Calculated properties

Compound  System  Functional  Remark  Result
amorphous In-Ga-Zn oxide (In:Ga:Zn = 5:1:3)  O atom (neighbours Zn at 1.98 Å (which has 4 O), In at 2.14 Å (5 O), In at 2.20 Å (5 O), In at 2.27 Å (6 O); 2.69 Å from the defect) at an O vacancy holding one H (charge +1; as H on metal; the missing O was bonded to 3 In and 1 Ga; nearest metals Ga at 1.8 Å, In at 2.2 Å, In at 2.3 Å, In at 2.3 Å and In at 3.4 Å)  HSE06 on r2SCAN geometries  such values missed their lab check; a learned potential made the glass  oxygen-17 quadrupolar coupling C_Q 2.90 MHz; electric field gradient asymmetry parameter 0.54
InGaZnO4 (amorphous, low density, 4.75 g/cm³)  O atom (bonded to 2 In and 1 Ga; 3.83 Å from the defect) at interstitial H (charge -1; as a hydroxyl; nearest metals Zn at 2.4 Å, In at 2.7 Å, Ga at 3.0 Å, Zn at 3.4 Å and Zn at 4.0 Å)  r2SCAN meta-GGA  such values missed their lab check; a learned potential made the glass; metals trap two of the electrons, and in HSE06 such forms are almost never as stable as charge +1; includes a lasting rearrangement of the glass  oxygen-17 quadrupolar coupling C_Q 5.31 MHz; electric field gradient asymmetry parameter 0.60
a-In-Zn-O (cation ratio In:Zn = 1:3)  O atom (bonded to 1 In and 2 Zn; to 1 In and 3 Zn without the defect; 3.54 Å from the defect) at interstitial H (charge -1; as a hydroxyl; nearest metals Zn at 2.4 Å, Zn at 2.5 Å, Zn at 2.6 Å, Zn at 2.6 Å and Zn at 2.7 Å)  LAK on r2SCAN geometries  such values missed their lab check; a learned potential made the glass; it may ionize in a larger cell; metals trap two of the electrons, and in HSE06 such forms are almost never as stable as charge +1  oxygen-17 quadrupolar coupling C_Q 2.16 MHz
amorphous In-Ga-Zn oxide (In:Ga:Zn = 2:2:1)  O atom (bonded to 1 In, 1 Ga and 2 Zn; 3.38 Å from the defect) at interstitial H (charge +1; as a hydroxyl; nearest metals Ga at 2.4 Å, Zn at 2.5 Å, Ga at 2.5 Å, Ga at 2.8 Å and In at 2.9 Å)  HSE06 on r2SCAN geometries  such values missed their lab check; a learned potential made the glass; includes a lasting rearrangement of the glass  oxygen-17 quadrupolar coupling C_Q 3.66 MHz
amorphous phase of In-Ga-Zn-O with 2:1:3 cation stoichiometry  O atom (bonded to 3 In and 1 Zn; 3.14 Å from the defect) at an O vacancy holding one H (charge +1; as H on metal; the missing O was bonded to 1 In and 2 Zn; nearest metals Zn at 2.0 Å, Zn at 2.2 Å, In at 2.5 Å, Zn at 3.0 Å and In at 3.1 Å)  r2SCAN meta-GGA  such values missed their lab check; a learned potential made the glass  oxygen-17 quadrupolar coupling C_Q 2.52 MHz; electric field gradient asymmetry parameter 0.21
Ga2O3 in the amorphous state  O atom (bonded to 3 Ga; 3.86 Å from the defect) at interstitial H (charge +1; as a hydroxyl; nearest metals Ga at 2.4 Å, Ga at 2.5 Å, Ga at 2.6 Å, Ga at 2.7 Å and Ga at 3.2 Å)  LAK on r2SCAN geometries  such values missed their lab check; a learned potential made the glass  oxygen-17 quadrupolar coupling C_Q 4.24 MHz
amorphous In-Ga-Zn oxide (In:Ga:Zn = 1:2:1)  O atom (bonded to 3 Ga; 3.77 Å from the defect) at an O vacancy holding two H (charge +2; as one H on metal and a hydroxyl; the missing O was bonded to 2 In, 1 Ga and 1 Zn; nearest metals Zn at 2.0 Å, Ga at 2.1 Å, In at 2.5 Å, In at 2.9 Å and Ga at 3.2 Å)  LAK on r2SCAN geometries  such values missed their lab check; a learned potential made the glass  oxygen-17 quadrupolar coupling C_Q 4.67 MHz
amorphous In-Ga-Zn oxide (In:Ga:Zn = 1:1:2)  O atom (neighbours Zn at 1.95 Å (which has 4 O), Zn at 2.02 Å (4 O), In at 2.10 Å (6 O), In at 2.19 Å (4 O); 3.03 Å from the defect) at interstitial H (charge -1; as H on metal; nearest metals Zn at 1.7 Å, In at 1.9 Å, Zn at 2.7 Å, Ga at 2.9 Å and Zn at 3.4 Å)  HSE06 on r2SCAN geometries  such values missed their lab check; a learned potential made the glass; usually not the lowest form at this charge; includes a lasting rearrangement of the glass  oxygen-17 quadrupolar coupling C_Q 2.43 MHz; electric field gradient asymmetry parameter 0.71
a-Ga-Zn-O (cation ratio Ga:Zn = 1:5)  O atom (bonded to 1 Ga and 3 Zn; 2.61 Å from the defect) at an O vacancy holding one H (charge +1; as H on metal; the missing O was bonded to 1 Ga and 3 Zn; nearest metals Zn at 1.5 Å, Zn at 2.1 Å, Zn at 2.1 Å, Ga at 2.4 Å and Zn at 3.4 Å)  LAK on r2SCAN geometries  such values missed their lab check; a learned potential made the glass  oxygen-17 quadrupolar coupling C_Q -2.80 MHz
amorphous In-Ga-Zn oxide (In:Ga:Zn = 2:1:1)  O atom (bonded to 2 In and 1 Ga; 2.94 Å from the defect) at an O vacancy holding one H (charge +1; as H on metal; the missing O was bonded to 3 In and 1 Zn; nearest metals Zn at 1.9 Å, In at 2.1 Å, In at 2.5 Å, In at 2.6 Å and Zn at 3.5 Å)  LAK on r2SCAN geometries  such values missed their lab check; a learned potential made the glass  oxygen-17 quadrupolar coupling C_Q 4.32 MHz
amorphous In-Ga-Zn oxide (In:Ga:Zn = 1:3:6)  O atom (bonded to 2 Ga and 2 Zn; 3.30 Å from the defect) at an O vacancy (charge 0; the missing O was bonded to 1 Ga and 2 Zn; nearest metals Zn at 1.6 Å, Ga at 1.6 Å, Zn at 2.2 Å, Zn at 2.6 Å and Ga at 3.3 Å)  HSE06 on r2SCAN geometries  such values missed their lab check; a learned potential made the glass; the sign means little, as η is near 1  oxygen-17 quadrupolar coupling C_Q -3.05 MHz
a-In-Ga-O (cation ratio In:Ga = 3:1)  O atom (bonded to 3 In and 1 Ga at 1.91 to 2.29 Å), quenched, defect-free, sample ID 2  r2SCAN meta-GGA  such values missed their lab check; a learned potential made the glass  oxygen-17 quadrupolar coupling C_Q -2.44 MHz; electric field gradient asymmetry parameter 0.55
amorphous In-Ga oxide (In:Ga = 1:1)  O atom (bonded to 4 In; 2.58 Å from the defect) at an O vacancy holding one H (charge +1; as H on metal; the missing O was bonded to 2 In and 1 Ga; nearest metals In at 1.8 Å, In at 2.0 Å, Ga at 2.8 Å, In at 3.6 Å and Ga at 3.7 Å)  r2SCAN meta-GGA  such values missed their lab check; a learned potential made the glass; includes a lasting rearrangement of the glass  oxygen-17 quadrupolar coupling C_Q -2.31 MHz; electric field gradient asymmetry parameter 0.45
a-In-Ga-O (cation ratio In:Ga = 1:2)  O atom (of a hydroxyl; neighbours Ga at 2.09 Å (which has 5 O), In at 2.22 Å (6 O), Ga at 2.30 Å (5 O); H at 0.978 Å; 0.98 Å from the defect) at interstitial H (charge -1; as a hydroxyl; nearest metals Ga at 2.5 Å, In at 2.6 Å, Ga at 2.6 Å, In at 2.8 Å and Ga at 2.9 Å)  HSE06 on r2SCAN geometries  such values missed their lab check; a learned potential made the glass; metals trap two of the electrons, and in HSE06 such forms are almost never as stable as charge +1; includes a lasting rearrangement of the glass  oxygen-17 quadrupolar coupling C_Q -4.68 MHz; electric field gradient asymmetry parameter 0.79
a-Ga-Zn-O (cation ratio Ga:Zn = 2:1)  O atom (bonded to 1 Ga and 2 Zn at 1.90 to 1.95 Å), quenched, defect-free, sample ID 2  r2SCAN meta-GGA  such values missed their lab check; a learned potential made the glass  oxygen-17 quadrupolar coupling C_Q 4.07 MHz; electric field gradient asymmetry parameter 0.42
amorphous In-Ga-Zn oxide (In:Ga:Zn = 4:1:1)  O atom (bonded to 2 In and 1 Ga; 2.79 Å from the defect) at an O vacancy holding one H (charge +1; as H on metal; the missing O was bonded to 3 In and 1 Ga; nearest metals In at 2.2 Å, In at 2.2 Å, In at 2.3 Å, Ga at 2.4 Å and In at 3.1 Å)  r2SCAN meta-GGA  such values missed their lab check; a learned potential made the glass  oxygen-17 quadrupolar coupling C_Q 4.50 MHz; electric field gradient asymmetry parameter 0.28
amorphous In-Ga oxide (In:Ga = 1:5)  O atom (bonded to 2 In and 2 Ga; 3.07 Å from the defect) at interstitial H (charge -1; as H on metal; nearest metals Ga at 1.6 Å, Ga at 2.0 Å, Ga at 2.4 Å, In at 3.1 Å and Ga at 3.2 Å)  r2SCAN meta-GGA  such values missed their lab check; a learned potential made the glass; usually not the lowest form at this charge; the sign means little, as η is near 1  oxygen-17 quadrupolar coupling C_Q -1.66 MHz; electric field gradient asymmetry parameter 0.97
amorphous In-Zn oxide (In:Zn = 1:1)  O atom (bonded to 3 In and 1 Zn; 2.69 Å from the defect) at interstitial H (charge +1; as a hydroxyl; nearest metals In at 2.5 Å, In at 2.7 Å, In at 2.7 Å, Zn at 2.8 Å and Zn at 2.9 Å)  LAK on r2SCAN geometries  such values missed their lab check; a learned potential made the glass; includes a lasting rearrangement of the glass  oxygen-17 quadrupolar coupling C_Q 2.00 MHz
amorphous In-Ga-Zn oxide (In:Ga:Zn = 3:1:1)  O atom (bonded to 2 In, 1 Ga and 1 Zn at 1.91 to 2.32 Å), defect-free, quenched sample 1  r2SCAN meta-GGA  such values missed their lab check; a learned potential made the glass  oxygen-17 quadrupolar coupling C_Q 2.69 MHz; electric field gradient asymmetry parameter 0.76
amorphous phase of In-Ga-Zn-O with 1:1:4 cation stoichiometry  O atom (bonded to 3 Zn; 3.75 Å from the defect) at an O vacancy holding one H (charge +1; as H on metal; the missing O was bonded to 1 In, 1 Ga and 2 Zn; nearest metals Ga at 1.9 Å, Zn at 2.0 Å, In at 2.5 Å, Zn at 2.6 Å and Zn at 3.3 Å)  LAK on r2SCAN geometries  such values missed their lab check; a learned potential made the glass  oxygen-17 quadrupolar coupling C_Q -3.41 MHz
amorphous phase of In-Ga-Zn-O with 4:2:3 cation stoichiometry  O atom (bonded to 2 In and 2 Zn; 3.37 Å from the defect) at an O vacancy (charge +2; the missing O was bonded to 1 Ga and 2 Zn; nearest metals Zn at 2.0 Å, Ga at 2.1 Å, Zn at 2.3 Å, In at 3.5 Å and Ga at 3.6 Å)  LAK on r2SCAN geometries  such values missed their lab check; a learned potential made the glass  oxygen-17 quadrupolar coupling C_Q -2.22 MHz
amorphous phase of In-Ga-Zn-O with 3:1:2 cation stoichiometry  O atom (bonded to 3 In and 1 Ga at 2.04 to 2.22 Å), quenched, defect-free, sample ID 3  HSE06 on r2SCAN geometries  such values missed their lab check; a learned potential made the glass  oxygen-17 quadrupolar coupling C_Q -2.26 MHz
amorphous phase of In-Ga-Zn-O with 5:1:6 cation stoichiometry  O atom (bonded to 1 Ga and 3 Zn; 3.74 Å from the defect) at interstitial H (charge -1; as a hydroxyl; nearest metals Zn at 2.4 Å, Zn at 2.5 Å, In at 2.5 Å, Zn at 2.5 Å and In at 2.9 Å)  r2SCAN meta-GGA  such values missed their lab check; a learned potential made the glass; metals trap two of the electrons, and in HSE06 such forms are almost never as stable as charge +1; includes a lasting rearrangement of the glass  oxygen-17 quadrupolar coupling C_Q -3.03 MHz; electric field gradient asymmetry parameter 0.31
a-In-Zn-O (cation ratio In:Zn = 1:5)  O atom (bonded to 4 Zn; to 5 Zn without the defect; 2.98 Å from the defect) at an O vacancy (charge 0; the missing O was bonded to 4 Zn; nearest metals Zn at 1.4 Å, Zn at 1.7 Å, Zn at 2.1 Å, Zn at 2.5 Å and Zn at 3.6 Å)  r2SCAN meta-GGA  such values missed their lab check; a learned potential made the glass  oxygen-17 quadrupolar coupling C_Q -2.99 MHz; electric field gradient asymmetry parameter 0.72